First-principles data

| formula | space group | theory | remark | ΔH_mix relative to AlSb (F-43m) and InSb (F-43m) [meV atom⁻¹] |
|---|---|---|---|---|
| ordered Al0.5In0.5Sb | P-4m2 | PW91 | doubtful: it includes the strain energy of another functional's geometry | 10.93 |